DFT results

## monoclinic Cu2 Pd5 Pt5 in C2/m
r2SCAN meta-GGA results
closest Pd–Cu contact distance: 2.70 Å
closest Pd–Pt contact distance: 2.71 Å
closest Pt–Cu contact distance: 2.71 Å

## orthorhombic Ag2 Cs2 Te4 Zr1 in C222
r²SCAN+rVV10 shifted to the HSE06 gap results
static refractive index n(0): 2.50
high-frequency dielectric constant ε∞: 6.23
real refractive index (589 nm): 2.80
birefringence Δn at long wavelengths: 0.036
Δn at 589 nm: 0.055
photon energy hν at the 1 per micron onset of direct absorption: 2.52 eV

## orthorhombic Al2 La5 Te2 in Cmce
r²SCAN+rVV10 results
mean net atomic charge of La from Bader analysis: 1.19 e
mean net atomic charge of Al from Bader analysis: -1.54 e
mean net atomic charge of Te from Bader analysis: -1.44 e

## orthorhombic As4 Cs2 Si1 Zn3 in C222
r²SCAN+rVV10 results
effective electron mass in the c direction: 0.17 m_0
electron effective mass along [100]: 0.18 m_0
electron m* (∥ b): 6.1 m_0